formula	method	binding energy [eV]	log10 of the threshold drift in mV	log10 of the gate leakage in A/cm²	log10 of the telegraph noise in µV
lone Sn in HfO2, 2 nm on 1.3 nm of SiO2	r²SCAN (Freysoldt)	0.000	-0.710	-2.92	1.92